## Nb3VC2N2 in Cm, -1% strain applied along the [001] axis
PBEsol results
maximum distance from C to its first-shell neighbors: 2.277 angstrom
average transverse strain: 0.317 %

## Ta5NbC6 in Pmmm
PBE results
maximum distance from C to its first-shell neighbors: 2.250 angstrom

## CrTiCN in Cm, +1.2% strain applied along the [010] axis
PBE results
maximum distance from C to its first-shell neighbors: 2.139 angstrom
average transverse strain: -0.264 %

## Ta3TiC4 in Pmmm, +3% uniaxial strain along [010]
PBE results
maximum distance from C to its first-shell neighbors: 2.293 angstrom
average transverse strain: -0.375 %

## CO2 in Ima2, -1% biaxial strain in the (010) plane
PBEsol results
maximum distance from C to its first-shell neighbors: 1.403 angstrom
out-of-plane strain ε⊥ for the (010) orientation: 1.322 %

## Si8C7Ge in Pm, (100)-plane biaxial strain: -1%
PBEsol results
maximum distance from C to its first-shell neighbors: 1.987 angstrom
out-of-plane strain ε⊥ for the (100) orientation: 0.617 %

## SnSi5C6 in Pm, -0.75% biaxial strain in the (001) plane
PBEsol results
maximum distance from C to its first-shell neighbors: 2.129 angstrom

## HfTi3C2N2 in Pmm2, -3% uniaxial strain along [010]
PBEsol results
maximum distance from C to its first-shell neighbors: 2.211 angstrom
average transverse strain: 0.593 %

## Mo2C in Pbcn, -1% biaxial strain in the (001) plane
LDA results
maximum distance from C to its first-shell neighbors: 2.090 angstrom
out-of-plane strain ε⊥ for the (001) orientation: 0.817 %

## Ti4CN3 in Cmmm, -0.5% biaxial strain in the (100) plane
PBE results
maximum distance from C to its first-shell neighbors: 2.121 angstrom
out-of-plane strain ε⊥ for the (100) orientation: 0.281 %

## GeV3C3Sn in Pmm2, at 4 GPa
PBEsol results
maximum distance from C to its first-shell neighbors: 2.123 angstrom
relative volume change: -2.694 %

## Ta2TiVC4 in P2/m, (001)-plane biaxial strain: +2%
PBEsol results
maximum distance from C to its first-shell neighbors: 2.219 angstrom
out-of-plane strain ε⊥ for the (001) orientation: -1.226 %